Computed values

* VPd7 (space group I4/mmm): DFT-r2SCAN lattice parameter a 3.905 Å, c-axis length 15.33 Å, mass density 11.31 g/cm³, mean nearest-neighbor separation 2.694 Å, shortest interatomic distance 2.671 Å